First-principles data

[r²SCAN+U+rVV10] CsYFeCl₆ [C2, no. 5]: Nv at 300 K = 1.2e+21 cm⁻³, E(VB) − E(VB−1) in the spin channel of the valence-band maximum = 1.37 eV, ΔE to VB top of opposite spin = 0.83 eV
[r2SCAN] CsPdRu2O8 [C2/m]: E_form = -1.0 eV/atom
[r²SCAN+rVV10] C2H3BF4LiN [P21/c]: n(H 1s) per atom summed over filled states = 0.7, centre of gravity of the occupied H 1s states with respect to the top of the valence band = -4.31 eV, n(F 2p) per atom summed over filled states = 5.6, centre of gravity of the occupied F 2p states with respect to the top of the valence band = -2.76 eV
[r2SCAN] Mg₂In₉Ga [P4/mmm, no. 123]: absorption cross section per unit volume of a small sphere in water from 400 to 700 nm = 3.3 μm²/μm³, absorption cross section per unit volume of a small sphere in water from 700 to 1350 nm = 0.79 μm²/μm³